First-principles data

Si–Si bond cleavage by water in the presence of aqueous F⁻ in the Si model cluster Si(SiH3)F2-SiH3, 1 M etchant, 3 more waters treated explicitly, associative channel; ωB97M-V/SMD//B3LYP-D4 (remark: this method missed its lab check); electronic energy ΔE of the product complex referenced to the free reactants: -147.5 kJ mol⁻¹
the aqueous cleavage of the Si-N bond of Si(NH2)3-NHBH2 (a cluster model of SiBN) by HF, 3 further explicit waters, etchant at 1 mol/L, associative path; ωB97M-V/SMD//B3LYP-D4 (remark: this method missed its lab check); electronic energy ΔE of the product complex referenced to the free reactants: -155.4 kJ mol⁻¹
aqueous cleavage of the Si-O bond of SiF3-OSO2OH (a cluster model of SiO2 in sulfuric acid) by water, in neat water with 3 additional explicit waters, associative route; ωB97M-V/SMD//B3LYP-D4 (remark: this method missed its lab check); electronic energy ΔE of the product complex referenced to the free reactants: -126.2 kJ mol⁻¹
breaking of the Si–H bond in Si(OH)F2-H by aqueous HF2⁻, 1 M etchant, 3 more waters treated explicitly, associative channel; ωB97M-V/SMD//B3LYP-D4 (remark: this method missed its lab check); electronic energy ΔE of the product complex referenced to the free reactants: -152.4 kJ mol⁻¹
Si(CH2SiH3)(OH)2–NHSiH3 + H2O (aqueous Si–N cleavage assisted by H3PO4, SiCN cluster model), 1 M etchant, 3 more waters treated explicitly, associative channel; ωB97M-V/SMD//B3LYP-D4 (remark: this method missed its lab check); electronic energy ΔE of the product complex referenced to the free reactants: -105.1 kJ mol⁻¹
the aqueous cleavage of the Si-N bond of Si(NH2)2-NH in the ring Si(NH2)2NH(SiH2NH) (a cluster model of silicon nitride) by water, 3 further explicit waters, in pure water, associative path; ωB97M-V/SMD//B3LYP-D4 (remark: this method missed its lab check); electronic energy ΔE of the product complex referenced to the free reactants: -173.6 kJ mol⁻¹
the aqueous cleavage of the Si-O bond of Si-OH at a corner of the cage Si4O6, whose other corners bear H (a cluster model of SiO2) by HF with H3O⁺, 3 further explicit waters, etchant at 1 mol/L, its parts already together, associative path; ωB97M-V/SMD//B3LYP-D4 (remark: this method missed its lab check); electronic energy ΔE of the product complex referenced to the free reactants: -42.7 kJ mol⁻¹
the aqueous cleavage of the Si-N bond of Si(NH2)3-NHBH2 (a cluster model of SiBN) by HF2⁻, 3 further explicit waters, etchant at 1 mol/L, associative path; ωB97M-V/SMD//B3LYP-D4 (remark: this method missed its lab check); electronic energy ΔE of the product complex referenced to the free reactants: -121.5 kJ mol⁻¹
cleavage of the Si–Si bond in the Si cluster model SiH2(OH)-Si(SiH3)3 by aqueous HF2⁻, 1 M etchant, 3 more waters treated explicitly, associative channel; ωB97M-V/SMD//B3LYP-D4 (remark: this method missed its lab check); electronic energy ΔE of the product complex referenced to the free reactants: -161.8 kJ mol⁻¹
Si(OH)3–N(CH3)2 + H2O (aqueous Si–N cleavage assisted by H3PO4, SiCN cluster model), 1 M etchant, 3 more waters treated explicitly, associative channel; ωB97M-V/SMD//B3LYP-D4 (remark: this method missed its lab check); electronic energy ΔE of the product complex referenced to the free reactants: -179.8 kJ mol⁻¹
the aqueous cleavage of the Si-N bond of Si(OH)2F-NHSiH3 (a cluster model of silicon nitride) by acid hydrolysis with H3O⁺, 3 further explicit waters, etchant at 1 mol/L, associative path; ωB97M-V/SMD//B3LYP-D4 (remark: this method missed its lab check); electronic energy ΔE of the product complex referenced to the free reactants: -100.0 kJ mol⁻¹
the aqueous cleavage of the Si-Si bond of Si(OH)3-SiH3 (a cluster model of silicon) by NH2O⁻, 3 further explicit waters, etchant at 1 mol/L, associative path; ωB97M-V/SMD//B3LYP-D4 (remark: this method missed its lab check); electronic energy ΔE of the product complex referenced to the free reactants: -181.5 kJ mol⁻¹
aqueous Si–N bond cleavage in Si(NH2)3-NHSiH3 (Si3N4 cluster model) by H2O with the assistance of H3PO4, 1 M etchant, 3 more waters treated explicitly, associative channel; ωB97M-V/SMD//B3LYP-D4 (remark: this method missed its lab check); electronic energy ΔE of the product complex referenced to the free reactants: -207.3 kJ mol⁻¹
the aqueous cleavage of the In-Sb bond of In(OH)2(H2O)-SbH2 (a cluster model of InSb) by H3PO4, 3 further explicit waters, etchant at 1 mol/L, a path on which the metal first binds the new group; ωB97M-V/SMD//B3LYP-D4 (remark: this method missed its lab check; includes the metal's uptake of water; the metal may hold too few waters); electronic energy ΔE of the product complex referenced to the free reactants: -59.6 kJ mol⁻¹
H3O⁺-assisted cleavage of the Ti–O bond by HF in water for the Ti(OH)3-OTi(OH)3 cluster model of TiO2, 3 additional explicit water molecules, 1 M preassociated etchant, incoming ligand binds to the metal first; ωB97M-V/SMD//B3LYP-D4 (remark: this method missed its lab check; includes the metal's uptake of water; the metal may hold too few waters; forms with a further bridge, which can be much lower, were left out); electronic energy ΔE of the product complex referenced to the free reactants: -129.7 kJ mol⁻¹
the aqueous cleavage of the Ge-O bond of GeCl(OH)2-OGeH3 (a cluster model of GeO2) by acid hydrolysis with H3O⁺, 3 further explicit waters, etchant at 1 mol/L, associative path; ωB97M-V/SMD//B3LYP-D4 (remark: this method missed its lab check); electronic energy ΔE of the product complex referenced to the free reactants: -35.7 kJ mol⁻¹
Ge–O bond cleavage in Ge(OH)3-OGe(OH)3 (GeO2 cluster model) by two HF molecules in aqueous solution, explicit solvation by 3 extra waters, 1 molar etchant in preassociated form, associative channel; ωB97M-V/SMD//B3LYP-D4 (remark: this method missed its lab check); electronic energy ΔE of the product complex referenced to the free reactants: -90.1 kJ mol⁻¹
aqueous-phase NH3 attack that cleaves the Al–O bond of the Al-silicate model cluster Al(OH)2(H2O)-OSi(OH)3, explicit solvation by 3 further H2O, 1 mol dm⁻³ etchant, mechanism in which the metal first coordinates the new ligand; ωB97M-V/SMD//B3LYP-D4 (remark: this method missed its lab check; includes the metal's uptake of water; the metal may hold too few waters; forms with a further bridge, which can be much lower, were left out); electronic energy ΔE of the product complex referenced to the free reactants: -73.9 kJ mol⁻¹
the aqueous cleavage of the Si-Si bond of Si(SiH3)2(OH)-SiH3 (a cluster model of silicon) by two HF, 3 further explicit waters, etchant at 1 mol/L, its parts already together, associative path; ωB97M-V/SMD//B3LYP-D4 (remark: this method missed its lab check); electronic energy ΔE of the product complex referenced to the free reactants: -132.9 kJ mol⁻¹
aqueous cleavage of the Ge-O bond of Ge(OH)3-OSi(OH)3 (a cluster model of SiGe's oxide) by H2O2 (keeping its O-O bond), 1 M etchant, 3 more waters treated explicitly, associative channel; ωB97M-V/SMD//B3LYP-D4 (remark: this method missed its lab check); electronic energy ΔE of the product complex referenced to the free reactants: -37.5 kJ mol⁻¹
aqueous reaction Si(NH2)2(OH)-NHSiH3 + NH2O⁻ (Si–N scission, SiN_x cluster model), 1 M etchant, 3 more waters treated explicitly, associative channel; ωB97M-V/SMD//B3LYP-D4 (remark: this method missed its lab check); electronic energy ΔE of the product complex referenced to the free reactants: -77.9 kJ mol⁻¹
Si–Si bond rupture on H₂O attack in aqueous medium (silicon represented by the cluster Si(OH)3–SiH3), in neat water with 3 additional explicit waters, associative route; ωB97M-V/SMD//B3LYP-D4 (remark: this method missed its lab check); electronic energy ΔE of the product complex referenced to the free reactants: -146.1 kJ mol⁻¹
reaction of the OH⁻ anion with SiH(GeH3)F–GeH3 (model compound for SiGe) that cleaves the Si–Ge linkage in water, 1 M etchant, 3 more waters treated explicitly, associative channel; ωB97M-V/SMD//B3LYP-D4 (remark: this method missed its lab check); electronic energy ΔE of the product complex referenced to the free reactants: -161.8 kJ mol⁻¹
aqueous cleavage of the Si-O bond of Si(CH2NH2)(OH)2-OSiH3 (a cluster model of a low-k film or a silane's monolayer) by HF with H3O⁺, explicit solvation by 3 extra waters, 1 molar etchant in preassociated form, associative channel; ωB97M-V/SMD//B3LYP-D4 (remark: this method missed its lab check); electronic energy ΔE of the product complex referenced to the free reactants: -150.1 kJ mol⁻¹